Calculated properties

Ti2Be17 [R-3m, no. 166]
functional: r2SCAN meta-GGA
magnetic moment: 0.00 μB/atom

Sc2W3N6 [P63/mcm]
functional: r2SCAN meta-GGA
volume: 10.8 Å³/atom

CaB2O4 [Pbcn, no. 60]
functional: r2SCAN+rVV10
mean surface energy of the equilibrium shape: 0.82 J/m²
share of the equilibrium shape on its main form of face: 33 %
flatness of the equilibrium shape: 1.55
elongation of the equilibrium shape: 1.12
sphericity of the equilibrium shape: 0.85
formation energy of a 5 nm particle: -2.871 eV per atom

Ti(IO3)4 [P-1, no. 2]
functional: r2SCAN+rVV10
volume: 14.5 Å³/atom

(102) SrLaAlTiO6 surface [P4mm, no. 99]
functional: r2SCAN meta-GGA
surface energy: 1.51 J/m2

V48Ga15BC16 [Pmm2, no. 25], compare: mixture
functional: LDA against the same mixture relaxed again
energy in LDA above the mixture of its competing phases: -2 meV per atom

Sr4W3S7 [Fm-3m, no. 225]
functional: HSE06 hybrid DFT
calculated band gap: 1.71 eV

CsRh8Al6Te2 [P4/mmm, no. 123]
functional: r2SCAN meta-GGA
magnetic moment: 0.00 μB/atom

Sc2GaAlTe6 [Cm, no. 8]
functional: G0W0 with spin-orbit coupling
calculated band gap: 1.00 eV

GeV2O4(OH)2 [Pnma]
functional: r2SCAN+U
calculated least direct gap: 1.46 eV

TlAl7Cr7SnSb8O48 [P1, no. 1]
functional: r2SCAN+U
bulk modulus: 225 GPa

Ni2MoO6 [P321]
functional: r2SCAN+U
magnetic moment: 0.22 μB/atom

Na4In3GaGe4Se16 [P-4, no. 81]
functional: HSE06 hybrid DFT
calculated band gap: 2.79 eV

CrTe3 [P-1]
functional: r2SCAN+D4
bulk modulus: 26 GPa

Ta6CN2 [P-31m, no. 162]
functional: DFT (PBEsol)
magnetic moment: 0.00 μB/atom

AgMgPO4·H2O [Pc, no. 7]
functional: HSE06 hybrid DFT
formation energy: -1.81 eV/atom